Calculated properties

gaseous AlH2I, name: dihydridoiodoaluminium; binary-encounter-Bethe (BEB) theory on G0W0 levels//ωB97X-D3(BJ) (remark: not checked against measurements); k_ion (Maxwellian electrons, kBT = 2 eV) 4.3e-16 m³/s; k_ion (Maxwellian electrons, kBT = 3 eV) 3.3e-15 m³/s; k_ion (Maxwellian electrons, kBT = 5 eV) 1.9e-14 m³/s; k_ion (Maxwellian electrons, kBT = 10 eV) 8.6e-14 m³/s
TiN/o-Hf0.5Zr0.5O2/TiN stack in short circuit ((001)-oriented Pca2_1 film, Ti-terminated (111) electrodes), tFE = 8 cation layers, ordered cations, B1-TiN strained to the FE lattice, abrupt monodomain model, P vs. cubic fluorite; RPBE on r²SCAN+rVV10 geometries (remark: the same calculation in r2SCAN+rVV10 missed its lab check; includes any change in the interface's bonding); change in electron Schottky barrier height on polarization reversal (P away from minus toward the electrode) 0.50 eV
a-Al2O3/a-InGaZnO4 stack, In atom (bonded to 4 O at 2.08 to 2.29 Å and 1 In at 3.00 Å; 2.0 Å from the defect's centre; 6.0 Å into the amorphous InGaZnO4 from the other interface) at an O vacancy (charge 0; 6.4 Å into the amorphous InGaZnO4 from the interface) in a stack; HSE06 ΔSCF (remark: atoms' shifts narrowly missed their lab check; one small model of the interface); In 3d binding energy shift relative to the average inside the defect-free amorphous InGaZnO4 -0.40 eV
HZO (No. 7), yttrium incorporated on the zirconium sublattice adjacent to carbon incorporated on the oxygen sublattice (Y_Zr–C_O), C1-symmetry defect of charge +2 at a 4-fold coordinated oxygen site, polar orthorhombic structure with alternating (001) layers of hafnium and zirconium; RPBE at r²SCAN's lattice; average C–O bond length over 2 bonds to the defect C 1.399 Å
interstitially incorporated Sn in amorphous HfO2, defect charge 0, energetically preferred site of each cell, arithmetic mean over cells; PBEsol on r²SCAN geometries (remark: not checked against measurements; a learned potential made the glass; the glass settled further in some cells); solution energy referenced to bulk Sn 2.10 eV; insertion energy relative to an isolated Sn atom -1.47 eV
monoclinic zirconia, oxygen self-interstitial adjacent to silicon incorporated on the zirconium sublattice (O_i–Si_Zr), charge -2, at a 3-fold site of O, C1 symmetry, local vibrational mode: the 3rd highest of 3; HSE06 at r²SCAN's lattice (remark: its lab check passed, but had no case like this; may lie within the host's longitudinal optical band); ω_harm (72-site cell, 1 k-point) 858 cm^-1
C on Si's site near the interface of SiO2 on Si(001) (model 3), site in the amorphous SiO2 film, 1.4 Å off interface 2, CN = 4 (O); HSE06 hybrid DFT (remark: one site in one model; this method missed its lab check); isotropic C-13 hyperfine coupling of the atom with the largest spin density, charge state -1 94.1 MHz
a single Sb adatom on Mo(211); r²SCAN+rVV10 (remark: not checked against measurements; the slab's magnetism may be an artefact); atomic adsorption energy with respect to the isolated atom (negative means binding) -5.331 eV